Calculated properties

ordered Ru8Si0.5Ge0.5 in C2/m, no. 12
functional: DFT-r2SCAN
formation energy from the elements: 0.0 eV atom⁻¹

Co3Ni2Pt in I4_1/amd, no. 141
functional: DFT-PBEsol
formation energy from the elements: 0.0 eV atom⁻¹

AgCu10Pt in I4/mmm, no. 139
functional: optPBE-vdW
formation energy from the elements: 0.0 eV atom⁻¹

HgISbTe in Cm, no. 8
functional: PET-OMat-S (machine-learned potential)
formation energy from the elements: -0.2 eV atom⁻¹

AsFLaRh in P4/nmm, no. 129
functional: DFT-r2SCAN
formation energy from the elements: -2.2 eV atom⁻¹

Ga2IrRuSr in I-4m2, no. 119
functional: DFT-HSE06
remark: doubtful: it includes the strain energy of another functional's geometry
formation energy from the elements: -0.4 eV atom⁻¹

Ca2LaY in P4mm
functional: r2SCAN+SOC
remark: doubtful: it includes the strain energy of another functional's geometry
formation energy from the elements: 0.0 eV atom⁻¹

Cl6K2S in C2/m, no. 12
functional: mBEEF
formation energy from the elements: -1.1 eV atom⁻¹